the first transition state in the aqueous cleavage of the In-O bond of In(OH)F(H2O)-OIn(OH)2(H2O) (a cluster model of In2O3) by HF with H3O⁺, 3 further explicit waters, etchant at 1 mol/L, its parts already together, a path on which the metal first binds the new group; at this point: In-F forms
functional: ωB97M-V/SMD//B3LYP-D4
In-O Wiberg bond order (bond to the leaving group): 0.40
intrinsic atomic orbital charge on the central In: 1.66 e
intrinsic atomic orbital charge on the leaving O: -0.89 e
In-F Wiberg bond order (forming bond): 0.09

cleavage of the Si-N bond in Si(OH)$_3$-NH$_2$ (Si3N4 cluster model) by aqueous HF in the presence of HCl, with 3 extra water molecules treated explicitly, 1 mol L⁻¹ preassembled etchant, via an associative pathway
functional: ωB97M-V/SMD//B3LYP-D4
remark: this method missed its lab check; ωB97M-V's Si-N barriers are far below those from measured etch rates
Gibbs energy barrier at 25 °C (largest rise from the reactants or any minimum reached first, even off the path): 18.6 kJ/mol
log10 of the Eyring rate per bond in s⁻¹ (25 °C, 1 mol/L of preassociated etchant): 9.5

freestanding (100)-oriented nonpolar Pbcn HfO$_2$ thin film with a thickness of 6 cation layers, 1 adsorbed HF per face per 30 Å² surface unit cell, indices based on a 4.9 × 5.7 × 5.2 Å unit cell
functional: one-shot HSE06 on r2SCAN+rVV10 orbitals and geometries
remark: not checked against measurements; sensitive to the arrangement of H
change in ionisation energy from the bare film (from the bulk band edge, mean of both faces): 0.24 eV

gas-phase reaction Ti(nPr)(OMe)3 → Ti(OMe)3 + nPr
functional: PBE0-D3(BJ)
bond dissociation enthalpy at 298 K: 214.8 kJ/mol
reaction entropy at 298 K and 1 bar: 219 J/(mol K)

freestanding (001)-oriented Hf$_{0.5}$Zr$_{0.5}$O$_2$ thin film 6 cation layers thick, cut from the ferroelectric orthorhombic Pca2_1 phase, polar axis c, Hf and Zr in alternate planes, 1×2 cell, with 2 × (OH⁻ added on the positive face and H⁺ added on the negative face), doped with 2 Gd for Hf and 1 O vacancy per 53 Å² cell, dopants in the middle layers
functional: one-shot HSE06 on r2SCAN+rVV10 orbitals and geometries
remark: not checked against measurements; the doped film is only metastable
solution energy (taking up bixbyite Gd2O3 and giving off monoclinic HfO2): 0.032 eV per Gd

elementary step SiH$_2$Cl* + * → SiHCl* + H* on tetragonal WSi$_2$(112) with Si termination
functional: harmonic transition-state theory on RPBE//rev-vdW-DF2
log10 of the forward rate constant in s⁻¹ (200 °C): 6.1
log10 of the forward rate constant in s⁻¹ (300 °C): 7.1
log10 of the forward rate constant in s⁻¹ (400 °C): 7.8
log10 of the backward rate constant in s⁻¹ (300 °C, per site at unit coverages): 5.4

ZnTe (F-43m), interstitial Ru
functional: DD-RSH-CAM
remark: a lower state may be missing; this method missed its lab check on levels
zero phonon line (electron capture at charge +1): 1.69 eV
relaxation energy (electron capture at charge +1): 0.23 eV
mean phonon energy (electron capture at charge +1): 20 meV
lower bound on the Huang Rhys factor (electron capture at charge +1): 11.2
classical barrier to nonradiative capture (electron capture at charge +1): 2.33 eV
emission peak if radiative (electron capture at charge +1): 1.46 eV

amorphous InGaZnO_x (In/Ga/Zn molar ratio 2/1/1), O atom (bonded to 2 In and 1 Ga at 1.86 to 2.18 Å), no defects, quench #3
functional: LAK on r2SCAN geometries
remark: such values missed their lab check; a learned potential made the glass
quadrupole coupling C_Q of ¹⁷O: -4.33 MHz

AlCl$_2$(a) → AlCl(a) + Cl(a) on CoAl(110)-Al/Co
functional: optB88-vdW//rev-vdW-DF2
remark: the same calculation in rev-vdW-DF2 missed its lab check
activation barrier from the adsorbed reactant: 0.21 eV

amorphous In-Ga oxide (In:Ga = 2:1), In atom (bonded to 6 O at 2.11 to 2.18 Å), defect-free, quenched sample 2
functional: LAK on r2SCAN geometries
remark: such values missed their lab check, which had only other elements; a learned potential made the glass
quadrupole coupling C_Q of ¹¹⁵In: 114 MHz

the gas-phase reaction Al(thd)3 → Al(thd)2 + thd, thd: 2,2,6,6-tetramethyl-3,5-heptanedionato
functional: ωB97M(2)//PBE0-D3(BJ)
remark: not checked against measurements; the program warned about an electronic state
bond dissociation enthalpy at 298 K: 499.1 kJ/mol

(CH3)3CN adsorbed on Mo(111)
functional: rev-vdW-DF2
shortest bond from adsorbate N to surface Mo: 2.13 Å
longest C-C bond length within the adsorbate: 1.54 Å
C-N bond length within the adsorbate: 1.51 Å

gas-phase ion-pair formation e⁻ + FeCp(SiH3)(CO) → FeCp(SiH3)⁻ + CO⁺ + e⁻
functional: PBE0-D3(BJ)//ωB97X-D3(BJ)
remark: not checked against measurements
thermochemical threshold energy at 0 K: 13.89 eV

amorphous Si$_3$N$_4$ with 4.3×10¹⁴ cm⁻² NH$_2$ and 4.3×10¹⁴ cm⁻² NH, reaction N-H* + Hf(NMe2)4 → N-Hf(NMe2)3* + HNMe2 (Hf(NMe2)4 = tetrakis(dimethylamido)hafnium) at a full inhibitor layer of methanesulfonic acid (bound by MeSO3H + NH2* → CH3SO3* + NH3; 3.4 per nm²), 1.16 nm² supercell
functional: HSE06-D3(BJ)//r2SCAN+rVV10
remark: not checked against measurements; its edge-sharing tetrahedra may be unusually reactive; one patch of a glass that a learned potential made; the slab has a lower form
transition-state energy (relative to the separated reactants): 1.43 eV
activation barrier (from the adsorbed state): 2.28 eV
shift of the transition-state energy by the inhibitor (inhibited less uninhibited surface, each at its best site): 2.36 eV
reaction energy (from the separated reactants to the adsorbed products): 1.45 eV
reaction energy (from the separated reactants to the separated products): -0.12 eV

InN (P63mc), Sn on N's site at the I2 stacking fault on (0001), charge -1
functional: HSE06 on r2SCAN geometries
remark: not checked against measurements
segregation energy (on the site nearest the fault plane, negative if bound, from the side of the polar fault on which the guest's energy is lower): -0.169 eV

amorphous In-Zn-O with In:Zn = 1:2, O atom (bonded to 3 In and 1 Zn; to 2 In and 2 Zn without the defect; 2.35 Å from the defect) at an O vacancy (charge +2; the missing O was bonded to 4 In; nearest metals In at 2.4 Å, In at 2.4 Å, In at 2.5 Å, In at 2.7 Å and Zn at 3.0 Å)
functional: LAK on r2SCAN geometries
remark: such values missed their lab check; a learned potential made the glass; the structure isn't a minimum in HSE06; the sign means little, as η is near 1
quadrupole coupling C_Q of ¹⁷O: 3.16 MHz

gas-phase reaction VCl3(NHMe) → VCl3 + NHMe
functional: ωB97M(2)//PBE0-D3(BJ)
remark: not checked against measurements
bond dissociation enthalpy at 298 K: 304.4 kJ/mol

amorphous InGaZnO4, O atom (neighbours Ga at 1.88 Å (which has 4 O), Zn at 1.99 Å (4 O), Zn at 2.11 Å (4 O), In at 2.26 Å (5 O); 1.75 Å from the defect) at an O vacancy (charge +2; the missing O was bonded to 1 In and 2 Zn; nearest metals In at 2.2 Å, Zn at 2.4 Å, Zn at 2.5 Å, Ga at 2.7 Å and Ga at 2.8 Å)
functional: r2SCAN with a full core hole
remark: such values missed their lab check; a learned potential made the glass
shift of the onset of the O K-edge absorption (relative to the same atom without the defect): -0.16 eV
shift of the centroid of the O K-edge absorption (relative to the same atom without the defect): 0.17 eV

Cu$_2$O(100) surface bearing 5.6 bridging OH groups per nm², representing the native oxide of copper, reaction [C4H9O3P]H* + MoCl5 → [C4H9O3P]MoCl4* + HCl at a full inhibitor layer of butylphosphonic acid (bound by BuPO3H2 + OH* → PC4H10O3* + H2O; 5.6 per nm²), surface cell area 1.43 nm², p = 10 Pa
functional: transition-state theory on r2SCAN+rVV10
remark: not checked against measurements; from a constrained structure, not a true saddle; with estimated vibrations
log10 of the reaction probability per collision (400 °C): -32.5

elementary step SiHF* + * → SiH* + F* on Ir(211)
functional: harmonic transition-state theory on RPBE//rev-vdW-DF2
log10 of the forward rate constant in s⁻¹ (200 °C): 0.0
log10 of the forward rate constant in s⁻¹ (300 °C): 2.2
log10 of the forward rate constant in s⁻¹ (400 °C): 3.8
log10 of the backward rate constant in s⁻¹ (300 °C, per site at unit coverages): 3.2

(101) surface of α-cristobalite SiO$_2$ with a single-silanol density of 4.9 nm⁻², F atom (bonded to Sn; accepting an H bond from O; one of 2 alike) of intact adsorbed SnF4, adsorbed at a surface density of 0.61 × 10¹⁴ per cm²
functional: r2SCAN ΔSCF on r2SCAN+rVV10 geometries
remark: its lab check passed, but had no case like this
core-level F 1s binding energy (from the vacuum level of the adsorbate-free surface, calibrated to one measured line): 690.97 eV

gas-phase reaction AlCl2(NSi2H6) → AlCl2 + NSi2H6, NSi2H6: disilylamido
functional: a collision-limit estimate on ωB97M-V//PBE0-D3(BJ)
remark: not checked against measurements
log10 of an upper bound on the high-pressure rate constant in s⁻¹ (200 °C): -32.4
log10 of an upper bound on the high-pressure rate constant in s⁻¹ (300 °C): -23.4
log10 of an upper bound on the high-pressure rate constant in s⁻¹ (400 °C): -17.1

rutile-structured TiO$_2$ with 2 calcium substituted for titanium and 2 missing oxygen atoms per 8 formula units, lowest arrangement found, stress-free, space group Ima2
functional: r2SCAN+rVV10
remark: not checked against measurements; the rutile cell is probably only metastable; the rutile cell is partly reconstructed
mean bond length of Ti: 1.884 Å
shortest bond of Ti: 1.783 Å
effective coordination number of Ti: 4.7
largest displacement of Ti from its ideal site: 0.51 Å
mean bond length of Ca: 2.363 Å
shortest bond of Ca: 2.300 Å

single Rh adatom on clean GaN(10-10)
functional: r2SCAN+rVV10
remark: this method missed its lab check on metal adatoms
adsorption energy from the free atom (negative if bound): -3.145 eV